{"formula": "orthorhombic Be3HgS2Se2", "sg": "Pmm2", "xc": "DFT (PBEsol)", "calculated E_g (direct) [eV]": 1.496}